Relaxed structures from a DFT study of cleavage through a sheet of Ru on Ta sites in the (10-10) plane of TaN (P-6m2); WC-type structure, 2.95 Ru per nm² or 1 per 4 primitive cells of the plane, neutral cell, cut between atomic planes 1.70 Å apart, with N outermost on one side and Ta on the other

They can include metastable forms, forms that only their symmetry keeps from distorting, and reference structures, such as a clean host or a free molecule. Many lattices were held, and may come from another functional. Learned potentials proposed many of the starting structures, and made any amorphous part.

A slab (20 N, 1 Ru and 19 Ta atoms), relaxed in r2SCAN with the first 8 atoms held:
40
Lattice="0 -5.8717 0 5.7692 -2.9358 0 0 0 23.5" pbc="T T F"
Ta 0 -4.404 11.335
Ta 2.885 -4.404 11.335
Ta 0 -1.468 11.335
Ta 2.885 -1.468 11.335
N 1.442 -5.872 12.183
N 4.327 -5.872 12.183
N 1.442 -2.936 12.183
N 4.327 -2.936 12.183
N 5.76 -8.778 6.014
N 5.76 -5.902 6.014
N 2.894 -5.842 6.014
N 2.894 -2.966 6.014
Ta 4.27 -7.34 6.414
Ta 1.442 -4.404 6.379
Ta 4.383 -4.404 6.414
Ru 1.442 -1.468 6.595
Ta 5.764 -8.804 8.757
Ta 2.889 -5.868 8.757
Ta 5.764 -5.876 8.757
Ta 2.889 -2.94 8.757
N 1.442 -1.468 9.639
N 4.323 -7.34 9.668
N 1.442 -4.404 9.663
N 4.331 -4.404 9.668
Ta 2.885 -5.872 13.891
Ta 0 -2.936 13.891
Ta 2.885 -2.936 13.891
Ta 0 0 13.891
N 4.327 -7.34 14.728
N 1.442 -4.404 14.727
N 4.326 -4.404 14.728
N 1.442 -1.468 14.727
Ta 5.768 -7.34 16.489
Ta 2.885 -4.404 16.489
Ta 0 -1.468 16.488
Ta 2.885 -1.468 16.488
N 1.442 -5.872 17.087
N 4.327 -5.872 17.087
N 1.442 -2.936 17.087
N 4.327 -2.936 17.087

A periodic cell of the crystal with a sheet of the guest (20 N, 1 Ru and 19 Ta atoms), relaxed in r2SCAN with its height free:
40
Lattice="0 -5.8717 0 5.7692 -2.9358 0 0 -1.4679 12.7135" pbc="T T T"
Ta 0 -4.404 0.814
Ta 0 -1.493 0.808
Ta 2.887 -7.382 0.859
Ta 2.882 -4.446 0.859
N 1.429 -5.895 1.68
N 4.345 -5.894 1.705
N 1.424 -2.958 1.705
N 4.341 -2.959 1.68
Ta 0 -5.882 3.374
Ta 2.885 -5.885 3.396
Ta 0 -2.943 3.389
Ta 2.884 -2.95 3.396
N 4.331 -7.347 4.239
N 1.439 -4.412 4.239
N 4.331 -4.409 4.24
N 1.438 -1.474 4.24
Ta 2.884 -7.337 5.936
Ta 0 -4.395 5.932
Ta 2.886 -4.401 5.936
Ta 0 -1.463 5.938
N 4.333 -8.793 6.784
N 1.436 -5.857 6.784
N 4.336 -5.868 6.79
N 1.433 -2.932 6.79
Ta 2.883 -5.864 8.479
Ta 0 -5.845 8.472
Ta 0 -2.887 8.492
Ta 2.886 -2.929 8.479
N 1.453 -7.324 9.27
N 4.32 -7.317 9.347
N 1.449 -4.381 9.347
N 4.317 -4.388 9.27
Ru 0 -7.056 10.86
Ta 2.831 -7.381 11.041
Ta 2.938 -4.445 11.041
Ta 0 -4.352 11.058
N 4.313 -8.776 11.884
N 4.237 -6.004 11.917
N 1.456 -5.84 11.884
N 1.532 -3.068 11.917
